First-principles data

NbTa8 (I4/mmm) by vdW-DF-cx -> DOS within ~0.4 eV of E$_{F}$ 1.366 states/eV per atom